Q: What does r²SCAN+rVV10 give for the reaction HfCl4 → HfCl3* + Cl* at a full inhibitor layer of diethyl sulfide (bound by Et2S → C2H5S* + C2H5*; 2.7 per nm²), less one molecule per cell, on bare W(110) surface (surface cell area 1.48 nm²)?
A: The length of the reacting Hf–Cl bond in the transition-state structure is 4.23 Å, the length of the reacting Hf–W bond in the transition-state structure is 3.19 Å and the length of the reacting Cl–W bond in the transition-state structure is 2.53 Å.

Task: estimate the r²SCAN+rVV10 result for the reaction HfCl4 → HfCl3* + Cl* at a full inhibitor layer of hexanethiol (bound by HexSH → C6H13S* + ½ H2; 5.7 per nm²), less one molecule per cell, on bare Ru(0001) surface (surface cell area 1.57 nm²) (remark: the inhibitors move aside, over an unknown barrier).
Answer: length of the reacting Hf–Cl bond in the transition-state structure 3.02 Å, length of the reacting Hf–Ru bond in the transition-state structure 3.61 Å and length of the reacting Cl–Ru bond in the transition-state structure 2.47 Å

Task: estimate the r²SCAN+rVV10 result for the reaction HfCl4 → HfCl3* + Cl* at a full inhibitor layer of (dimethylamino)dimethyl(octyl)silane (bound by SiMe2(nOct)(NMe2) → SiC12H28N* + ½ H2; 1.3 per nm²), less one molecule per cell, on bare Cu(111) surface (surface cell area 1.48 nm²).
Answer: length of the reacting Hf–Cl bond in the transition-state structure 3.22 Å and length of the reacting Cl–Cu bond in the transition-state structure 2.38 Å

Task: estimate the r²SCAN+rVV10 result for the reaction HfCl4 → HfCl3* + Cl* at a full inhibitor layer of pyridine (bound by pyridine → C5H4N* + ½ H2; 4.6 per nm²), less one molecule per cell, on bare Mo(110) surface (surface cell area 1.54 nm²) (remark: an unconfirmed saddle; the inhibitors move aside, over an unknown barrier).
Answer: length of the reacting Hf–Cl bond in the transition-state structure 3.57 Å and length of the reacting Cl–Mo bond in the transition-state structure 2.61 Å

Task: estimate the r²SCAN+rVV10 result for the reaction HfCl4 → HfCl3* + Cl* at a full inhibitor layer of bis(dimethylamino)dimethylsilane (bound by SiMe2(NMe2)2 → SiC6H17N2* + ½ H2; 1.2 per nm²), less one molecule per cell, on bare Pt(111) surface (surface cell area 1.67 nm²) (remark: an unconfirmed saddle).
Answer: length of the reacting Hf–Cl bond in the transition-state structure 4.07 Å and length of the reacting Cl–Pt bond in the transition-state structure 2.32 Å